First-principles data

tetragonal Tl2CaSiSe4 (#121)
functional: HSE06
computed band gap: 1.5 eV

trigonal cadmium mercury zinc selenide CdHgZn2Se4 (#156), +4.5% shear strain between [11-20] and [1-100]
functional: PBEsol
remark: doubtful: the gap is so narrow that the bands may be crossed or inverted
computed band gap: 0.0 eV

monoclinic HgK2SiS2Se2 (#5)
functional: HSE06
computed band gap: 2.0 eV

tetragonal Nb2MoPt intermetallic (#123)
functional: PBEsol
computed band gap: 0.0 eV

triclinic antimony tribromide (#2), at 3 GPa
functional: TPSSh
computed band gap: 2.6 eV

rhombohedral beryllium cadmium zinc telluride BeCd2Zn5Te8 (#160)
functional: OFR2
computed band gap: 1.1 eV

Ba2ZrPbO6 (Fm-3m)
functional: PBE0
computed band gap: 4.6 eV

tetragonal ScAgSn2 intermetallic (#123)
functional: r2SCAN+rVV10
computed band gap: 0.0 eV